{"compound": "Co7Pt", "space_group": "No. 187", "method": "DFT (PBEsol)", "ΔHf [eV atom⁻¹]": -0.02}